Calculations on a (001) slab of ferberite (WFeO<sub>4</sub>) (film thickness 4.9 Å) with r²SCAN+rVV10 yield a highest spin moment of any atom of 3.359 μB.
Calculations on InPdSr [Pnma, No. 62] with vdW-DF-cx yield a calculated band gap E<sub>g</sub> of 0.00 eV.
With HSE06, we obtain for neutral Li at an interstitial site (Li<sub>i</sub>) in Ga<sub>5</sub>BAs<sub>6</sub> [Cm, No. 8] (72-atom cell, μ<sub>i</sub> = μ<sub>i</sub>(pure element)) (remark: doubtful: it includes the strain energy of another functional's geometry) a ΔE<sub>f</sub> of 0.32 eV.
Calculations on Pb<sub>4</sub>SrS<sub>5</sub> [Immm, No. 71] with BEEF-vdW yield a heat of formation of -0.97 eV per atom.
Calculations on TaSn<sub>2</sub>VSe<sub>8</sub> [P2/m, No. 10] with rev-vdW-DF2 yield a net spin moment of 0.03 μ_B/atom.
With r2SCAN, we obtain for a substitutional Y impurity at the Nb site (YNb) in AlNb<sub>2</sub>C MAX phase [P6<sub>3</sub>/mmc, No. 194] (1 of 16 replaced) a DOS near E<sub>F</sub> (about ±0.4 eV) of 0.344 states/eV per atom.
Calculations on Ba2SO [Pnnm] with SevenNet-l3i5 (machine-learned potential) yield a volume per atom of 28.1 A^3/atom.
Calculations on a substitutional Fe impurity at the Cu site (FeCu) in InCuPd<sub>2</sub> [P4/mmm, No. 123] (1 of 8 replaced) with r2SCAN yield a unit-cell parameter a of 4.065 angstrom, a c lattice constant of 3.702 angstrom, an average distance from the dopant site to its 12 nearest neighbors of 2.795 angstrom and a volume change per atom of 0.322 %.